DFT results

According to HSE06 + Boltzmann transport with a constant mean free path, LaNi2Si2 (I4/mmm) (r²SCAN geometry) (remark: the same calculation in r2SCAN missed its lab check) has an ordinary R_H (B ∥ a, B → 0, 295 K) of 1.29 ×10⁻¹⁰ m³/C, an initial slope dρ_H/dB of the ordinary Hall resistivity at 295 K for B ∥ c (negative if electron-like) of -1.76 ×10⁻¹⁰ m³/C and an ordinary R_H at 295 K (low-field limit, directional average, negative if electron-like) of 0.273 ×10⁻¹⁰ m³/C.